First-principles data

Task: estimate the ωB97M-V/SMD//B3LYP-D4 result for the first transition state in the aqueous cleavage of the Si-Si bond of SiH-Si at a corner of a ten-atom cage cut from silicon and capped with H, as on a (111) face (a cluster model of silicon) by water (helped by H3PO4) (3 further explicit waters, etchant at 1 mol/L, associative path; at this point: Si-O forms and H transfer).
Answer: Si-Si WBO (bond to leaving group) 0.96, IAO atomic charge at the Si centre 0.55 e, charge of the departing Si atom in the intrinsic atomic orbital basis 0.20 e and Wiberg bond index of the forming Si–O bond 0.52

Q: What does ωB97M-V/SMD//B3LYP-D4 give for the first transition state in the aqueous cleavage of the Si-Si bond of Si(OH)3-Si(GeH3)3 (a cluster model of SiGe) by OH⁻ (3 further explicit waters, etchant at 1 mol/L, associative path; at this point: Si-O forms and H transfer)?
A: The Si-Si WBO (bond to leaving group) is 0.85, the IAO atomic charge at the Si centre is 1.55 e, the charge of the departing Si atom in the intrinsic atomic orbital basis is -0.13 e and the Wiberg bond index of the forming Si–O bond is 0.22.

Q: What does ωB97M-V/SMD//B3LYP-D4 give for the transition state in the aqueous oxidation of the Si-Si bond of SiH-Si at a corner of a ten-atom cage cut from silicon and capped with H, as on a (111) face (a cluster model of silicon) by H2SO5 (3 further explicit waters, etchant at 1 mol/L, its parts already together, one-step oxidation; at this point: 2 Si-O bonds form, Si-Si breaks, O-O breaks and 2 H transfers)?
A: The Si-Si WBO (bond to leaving group) is 0.77, the IAO atomic charge at the Si centre is 0.01 e, the charge of the departing Si atom in the intrinsic atomic orbital basis is 0.55 e and the Wiberg bond index of the forming Si–O bond is 0.14.

Task: estimate the ωB97M-V/SMD//B3LYP-D4 result for the second intermediate in the aqueous cleavage of the Si-Si bond of Si(NH2)3-SiH3 (a cluster model of silicon-rich nitride) by HF2⁻ (3 further explicit waters, etchant at 1 mol/L, associative path; at this point: adduct).
Answer: Si-Si WBO (bond to leaving group) 0.78, IAO atomic charge at the Si centre 1.52 e and charge of the departing Si atom in the intrinsic atomic orbital basis 0.17 e

Task: estimate the ωB97M-V/SMD//B3LYP-D4 result for the second intermediate in the aqueous oxidation of the Si-Si bond of SiF3-SiF3 (a cluster model of silicon) by peracetic acid (3 further explicit waters, etchant at 1 mol/L, multistep oxidation; at this point: with the bond whole).
Answer: Si-Si WBO (bond to leaving group) 0.79, IAO atomic charge at the Si centre 1.56 e and charge of the departing Si atom in the intrinsic atomic orbital basis 1.60 e